{"compound": "trigonal Sr₃P₆O₆N₈", "space_group": "P3̄", "system": "Si_N center, Wyckoff position 6g (0.03, 0.33, 0.39)", "method": "HSE06 hybrid DFT", "(+3/+2) triple donor level above the valence band [eV]": 0.54, "(+3/+2) triple donor level below the conduction band [eV]": 5.47, "(+2/+1) double donor level above the valence band [eV]": 0.94, "(+2/+1) double donor level below the conduction band [eV]": 5.07, "(+1/0) donor level above the valence band [eV]": 2.75, "(+1/0) donor level below the conduction band [eV]": 3.26}
{"compound": "moissanite-6H (SiC)", "system": "Siᵢ center, in the growth limit that most favours this defect", "method": "r2SCAN with HSE06 band edges", "remark": "further charges may be stable", "formation energy with the Fermi level at midgap [eV]": 7.79}